Computed values

CaMgS2 (space group Fd-3m, #227); r2SCAN+rVV10; hole mass in the lightest direction 1.10 mₑ; hole mass in the heaviest direction 1.10 mₑ; distance from the holes' edge to the other spin's 0.00 eV; holes' distance to the next band at their edge 0.00 eV